{"compound": "BPSG (Si₂₈B₆P₄O₇₅ model, Si:B:P = 14:3:2)", "system": "reaction Si-O + H2O → Si-OH + H-O of one molecule with one Si-O bond, attack at the Si of one SiO4 unit, 1.64 Å bond taken as typical, leaving O shared by 2 Si with a bridging angle of 128°", "method": "r²SCAN on r²SCAN+rVV10 geometries", "remark": "the same calculation in r2SCAN+rVV10 missed its lab check on reaction energies; the glass is a bond-switching model", "energy of reaction from the separated gas molecule and glass, negative when energetically favored [eV]": 0.24}
{"compound": "titanium nitride", "space_group": "Fm-3m", "system": "under uniaxial compression along [110], all other stress components relaxed", "method": "r2SCAN", "remark": "not checked against measurements; approximate; only a few wavevectors were tested", "ideal strength (true stress, limited by phonon instability) [GPa]": 125.9, "critical engineering compressive strain ε_c for the first lattice instability [%]": 19.8}
{"compound": "zinc oxide", "system": "P dopant on an O site, charge state -1", "method": "PBEsol", "interatomic separation r(P-Zn) for the 3 Zn atoms closest to P [Å]": 2.19, "P–Zn bond-stretching stiffness for each of the 3 Zn atoms closest to P [eV/Å²]": 10.0, "interatomic distance r(P–Zn) to the 4th closest Zn atom [Å]": 2.21, "P–Zn stretching force constant for the 4th nearest Zn atom [eV/Å²]": 9.0}
{"compound": "a-HfO₂ with an OH site density of 6.7 sites/nm²", "system": "reaction O-H* + Hf(MeCp)2Me(OMe) → O-Hf(MeCp)2(OMe)* + CH4 (Hf(MeCp)2Me(OMe) = methoxo(methyl)bis(methylcyclopentadienyl)hafnium) at a full inhibitor layer of acetylacetone (enol) (bound by Hacac + OH* → C5H7O2* + H2O; 3.3 per nm²), 1.19 nm² surface unit cell, gas-phase pressure of 10 Pa", "method": "transition-state theory on r²SCAN+rVV10", "remark": "not checked against measurements; a higher saddle may lie on the way; a spectator ligand has slipped on or left its metal; a surface atom is drawn up, over an unknown barrier; an unconfirmed saddle; one patch of a glass that a learned potential made; the separated products may be too high; with estimated vibrations", "log₁₀ of the net reaction rate per surface site (s⁻¹) at 150 °C, side reactions ignored": -29.8, "log₁₀ of the net reaction rate per surface site (s⁻¹) at 250 °C, side reactions ignored": -25.0, "log₁₀ of the net reaction rate per surface site (s⁻¹) at 350 °C, side reactions ignored": -21.8}
{"compound": "SiH3(NMe2) adsorbed on amorphous Si2N2O with 1.7 NH2, 3.4 OH and 3.4 NH per nm²", "system": "molecular adsorbate, areal density 0.85 nm⁻²", "method": "ωB97M-V//r²SCAN+rVV10", "remark": "not checked against measurements; one small patch, and a learned potential made the glass; the surface is metastable, as it has a lower form", "energy of adsorption, negative when adsorption is favorable [eV]": -0.64}
{"compound": "the gas-phase dissociative ionization e⁻ + PMe2(OtBu) → PMe2⁺ + OtBu + 2 e⁻", "method": "PBE0-D3(BJ)//ωB97X-D3(BJ)", "remark": "not checked against measurements", "thermochemical onset at 0 K [eV]": 11.44}
{"compound": "IrSi", "space_group": "Pnma", "system": "Ir vacancy", "method": "RPBE + transition-state theory with r²SCAN vibrations", "remark": "the same calculation in r2SCAN missed its lab check on diffusion in compounds; the perfect crystal would probably distort at 0 K; a lower path may exist; the crystal distorts easily, so it may depend on the cell; an unusually small prefactor, for which the harmonic approximation is untested", "lg D of the migrating defect in the [010] direction (b axis), D in cm² s⁻¹, 300 °C": -27.2}
{"compound": "the gas-phase reaction Ga(NEtMe)3 + H2S → Ga(NEtMe)2(SH) + HNEtMe", "method": "PBE0-D3(BJ)", "remark": "not checked against measurements", "ΔH(298 K) of reaction [kJ mol⁻¹]": -66.6, "reaction entropy ΔS_r (298 K, 1 bar) [J/(mol K)]": 36}
{"compound": "clean AlN(0001) with N adatoms", "system": "reaction 2 N (adatoms) → N2(g) (desorption of a group V dimer) at two adatoms in neighbouring hollows (bare N and bare N), not counting the cost of moving one adatom there from the 2×2 pattern, 1.00 nm² cell", "method": "r²SCAN+rVV10", "remark": "its electronic state is in doubt; the saddle covers only part of the step", "zero-point energy correction to the activation energy [eV]": -0.09}
{"compound": "an isolated pair of neutral Ne and Br atoms", "system": "lowest electronic state found, relative to the separate atoms", "method": "scalar-relativistic r²SCAN", "remark": "not checked against measurements", "potential energy of interaction with the atoms 0.15 Å apart [eV]": 11565.0, "potential energy of interaction with the atoms 0.2 Å apart [eV]": 6734.6, "potential energy of interaction with the atoms 0.25 Å apart [eV]": 4284.6, "potential energy of interaction with the atoms 0.3 Å apart [eV]": 2815.3, "potential energy of interaction with the atoms 0.35 Å apart [eV]": 1913.9, "potential energy of interaction with the atoms 0.4 Å apart [eV]": 1343.4}
{"compound": "Nb₄N₃", "space_group": "I4/mmm", "system": "Ru dopant on a Nb site, lowest-energy inequivalent site, rich limits bounded by the elemental phases or spontaneous vacancy formation, competing compounds not considered", "method": "PBEsol on r²SCAN geometries", "remark": "not checked against measurements", "E_sol(Ru), Nb-rich, μ_Ru = E_bulk(Ru) [eV]": 2.32, "E_sol(Ru), N-rich, μ_Ru = E_bulk(Ru) [eV]": 0.28}
{"compound": "bare W(110)", "system": "bis(ethylbenzene)molybdenum adsorbed on a full inhibitor layer of butanal (bound by butanal → C4H7O* + ½ H2; 4.0 per nm²), less one molecule per cell,, 1.48 nm² cell, gas at 10 Pa", "method": "transition-state theory on optB88-vdW//r²SCAN+rVV10", "remark": "not checked against measurements; with estimated vibrations", "log10(equilibrium coverage) of the molecularly adsorbed species at 250 °C, as a fraction of sites and with reactions neglected": -3.4}
{"compound": "H2O adsorbed on hydroxylated bixbyite Y2O3(111), with 3.1 bridging OH per nm²", "system": "coverage 0.52 per nm², reacted: split into OH (on Y) and H (on O), 1 O-H bond opened", "method": "r²SCAN+rVV10", "remark": "not checked against measurements; other products may be lower", "reactive adsorption energy relative to the gas-phase molecule (negative = exothermic) [eV]": -1.14}
{"compound": "hydrogenated amorphous silicon carbide (SiC:H) with 42% H (modelled as Si40C44H60)", "system": "reaction Si-Si + NH3 → Si-NH2 + H-Si of one molecule with one Si-Si bond, at one 2.31 Å bond picked as typical, with the attacked Si bonded to 1 H, 2 C and 1 Si, and the leaving Si to 2 C and 2 Si at angles of 103°, 113° and 114° to the bond", "method": "PBE0-D3(BJ) on r²SCAN+rVV10 geometries", "remark": "barely checked against measurements; the glass is a bond-switching model; other bonds change too; probably about 0.2 eV too low, to judge by coupled cluster on molecules", "relative TS energy ΔE_TS (w.r.t. the gas-phase reactant and guest-free glass) [eV]": 2.95, "activation energy relative to the molecule's lowest-energy state next to the bond [eV]": 3.05}
{"compound": "polar orthorhombic (Pca21) Hf0.5Zr0.5O2 with Sn on 12.5% of the cation sites", "system": "stress-free, one quasi-random Hf14Zr14Sn4O64 cell", "method": "r²SCAN+rVV10", "remark": "not checked against measurements", "average ion-clamped dielectric constant ε_∞": 4.85}
{"compound": "the reaction Mo(NH2)Br* → MoBr* + NH2* on Mo/N-terminated β-Mo2N(001)", "method": "optB88-vdW//rev-vdW-DF2", "remark": "this method puts whole depositions too far uphill; the program warned about an electronic state", "energy change of the surface reaction, each species adsorbed on its own [eV]": 0.74}